DFT results

(100)-oriented MoMg3N4 surface [C2/m, monoclinic], 9.0 Å thick film | HISS (remark: doubtful: it includes the strain energy of another functional's geometry) | surface energy: 0.69 J/m2
CuAuLaCa [F-43m, cubic], Eu_Ca, 1-in-8 replacement | r²SCAN | substitution energy: 0.02 eV
Bi2AgPt [P-3m1, trigonal], Si_Bi, 1-in-18 replacement | HSE | density of states within about 0.4 eV of the Fermi level: 0.302 states/eV per atom
Ti2Pt [I4/mmm], neutral N interstitial, 27-atom cell | GGA-PBEsol | density of states within about 0.4 eV of the Fermi level: 0.783 states/eV per atom
(110)-oriented Sn4CdTe5 surface [I4, tetragonal], 7.0 Å thick film | r²SCAN | electron affinity: 3.79 eV
Cu4Mg2SiGeS6Se2 [Cm, monoclinic] | optB88-vdW | mean electron effective mass: 0.24 m_e
UNi4Zn [F-43m], Al substituting for Ni, 1 in 16 | r²SCAN | density of states within about 0.4 eV of the Fermi level: 1.223 states/eV per atom
(100)-oriented ZnAuMg2Ba surface [I4mm, tetragonal], 6.7 Å thick film | GGA-PBEsol | surface energy: 0.75 J/m2
Ge2AlTaO6, Bi substituting for Ge in a sheet, 1 in 6 | r²SCAN | net spin moment of the cell: 1 μB | largest spin moment on one atom: 0.285 μB
(100)-oriented Al4GaN5 surface [I-4, tetragonal], 7.0 Å thick film | HSE | mean distance to the nearest neighbour: 1.846 Å | distance between the film's outermost nuclei: 6.523 Å | shortest distance between two atoms: 1.814 Å
HgZnS2 [Cm], (010) surface, 7.9 Å film | GAM | calculated band gap: 1.70 eV
Mg6Se2STe3 [P31m, trigonal] | revTPSS | volume: 29.4 Å³/atom
(100)-oriented RhTaSi surface [Pnma, orthorhombic], 9.5 Å thick film | r²SCAN | surface energy: 3.18 J/m2
PdFr2Br6 [Fm-3m, cubic] | PET-MAD-S 1.6+D3(BJ) (machine-learned potential) | formation energy: -1.36 eV/atom
rhombohedral elemental bismuth [R-3m, rhombohedral], Rh_Bi, 1-in-32 replacement | OFR2 (remark: doubtful) | density of states within about 0.4 eV of the Fermi level: 0.285 states/eV per atom
AlGa3PSb3, (11-20)-oriented film, film thickness ~8 Å, plane indexed on the ordered lattice | HISS (remark: doubtful: this k-mesh is coarse for a metal) | ionization energy: 5.40 eV
alpha-PbO2-type GeO2 [Pbcn] | SCAN | hole mass (harmonic mean over directions): 0.960 m_e
ReRa2AgO6 [Fm-3m, cubic] | PET-MAD-S 1.6 (machine-learned potential) | volume: 15.8 Å³/atom
Li2RbF3 [Immm, orthorhombic] | r²SCAN | formation energy: -3.06 eV/atom
InSc3N4 [Cmmm, orthorhombic], Ti_Sc (site 3 of 3), 1-in-12 replacement | r2SCAN+D3(BJ)-ATM | substitution energy: 1.06 eV
Ga2Cu4ZrSc [P-6m2, hexagonal], Sc_Ga⁰, 32-atom simulation cell, with respect to the elemental phases | SOGGA (remark: doubtful: it includes the strain energy of another functional's geometry) | formation energy: 1.28 eV
(100)-oriented BiPt2Y2 surface [P4/mbm, tetragonal], 7.9 Å thick film | HSE03+SOC (remark: doubtful) | density of states within about 0.2 eV of the Fermi level: 0.363 states/eV per atom
Co8MoNbTa2 [P3m1, trigonal] | GGA-PBEsol | density of states within about 0.4 eV of the Fermi level: 1.489 states/eV per atom | spin polarisation near the Fermi level: -2.98 % | largest spin moment on one atom: 0.307 μB
Ta7Cr6 [R-3m], (10-11) surface, 4.2 Å film | GGA-PBEsol | calculated band gap: 0.00 eV